Computed values

We ran optB88-vdW//r²SCAN+rVV10 on the reaction HfCl4 → HfCl3* + Cl* at a full inhibitor layer of 1-hexyne (bound by BuCCH → C6H9* + ½ H2; 6.3 per nm²) on clean (0001) facet of Ru (slab cell with a surface area of 1.57 nm²) (remark: not checked against measurements; from a constrained structure, not a true saddle; the inhibitors move aside, over an unknown barrier) and found that its ΔETS (vs. separated reactants) is 6.04 eV, its barrier height measured from the adsorbed state is 6.49 eV and its inhibitor-induced shift in transition-state energy (inhibited minus uninhibited surface, each at its best site) is 8.28 eV. We ran rev-vdW-DF2//r²SCAN+rVV10 on the reaction [C6H5S]* + Mo(CO)6 → [C6H5S]Mo(CO)5* + CO at a full inhibitor layer of benzenethiol (bound by PhSH + NH2* → C6H5S* + NH3; 3.4 per nm²), less one molecule per cell, on a-Si3N4 with 4.3 NH2/nm² and 4.3 NH/nm² (slab cell with a surface area of 1.16 nm²) (remark: not checked against measurements; from a constrained structure, not a true saddle; its edge-sharing tetrahedra may be unusually reactive; one patch of a glass that a learned potential made; the slab has a lower form) and found that its ΔETS (vs. separated reactants) is 1.93 eV and its barrier height measured from the adsorbed state is 2.33 eV.